Simulation summary

r²SCAN-D4//ωB97X-D3(BJ) gives the ligand-exchange pathway from MoCl<sub>5</sub> + Zn(C<sub>2</sub>H<sub>5</sub>)<sub>2</sub> to Mo(C<sub>2</sub>H<sub>5</sub>)Cl<sub>4</sub> + Zn(C<sub>2</sub>H<sub>5</sub>)Cl in the gas phase (remark: not checked against measurements) an enthalpy of reaction at 298 K of -90.9 kJ mol⁻¹.